We ran DFT-r2SCAN on Pt3Ni5Ge5Si3 (Cm) and found that its average DOS within approximately ±0.4 eV of the Fermi level is 0.309 states/eV per atom.